{"formula": "RhF6 + HCOOH → Rh(HCOO)F5 + HF (gas-phase protonolysis)", "xc": "ωB97X-D3(BJ)", "internuclear separation of the reacting Rh–F bond in the first reactant [Å]": 1.81, "Mayer's bond order for the reacting rhodium-fluorine bond in the first-listed reactant": 0.90, "Rh partial charge in the first reactant (Hirshfeld scheme) [e]": 1.05, "bond distance d(H–O) (reactant 2, reacting bond) [Å]": 0.97, "MBO of the reacting H–O bond in reactant 2": 0.95}